CsMn₂P₆O₁₈ (P-1, triclinic) / r2SCAN+U shifted to the HSE06 gap / 589 nm refractive index along an indicatrix axis inclined at 44° to b: 2.72 / principal refractive index at 589 nm (axis inclined 52° to c): 1.57 / n(589 nm) at 37° from the a axis: 1.62
K₅H₃F₂ (C2/m, monoclinic) / DFT-r2SCAN / effective electron mass in the b direction: 0.72 m₀ / electron effective mass in a direction tilted 3 degrees from the c axis: 0.83 m₀ / conduction-band effective mass 3° off the bc-plane normal: 3.1 m₀